First-principles data

the strontium nickel niobium oxide Sr2NiNbO6 [I4/m, tetragonal] was studied in r²SCAN, where its mean atomic volume equals 12 Å3/atom.
the manganese germanide Mn2Ge [P6_3/mmc, hexagonal] was studied in r²SCAN, where its magnetic moment per atom equals 0.0 Bohr magnetons per atom.
SbAsTeSe2 [R3m, rhombohedral] was studied in r2SCAN+rVV10, where its shear modulus μ equals 23 GPa and its modulus of elasticity equals 58 GPa.
Within r2SCAN+rVV10, Sr2ZnS3 [Pnma] is found to have a magnetic moment per atom of 0.0 Bohr magnetons per atom.